DFT results

Crystal	Symmetry	Method	Calculated absolute deviation of the optical gap from 2.1 eV [eV]
ZrNBr	Pmmn	derived from G0W0 with the Bethe-Salpeter equation (from r2SCAN)	0.72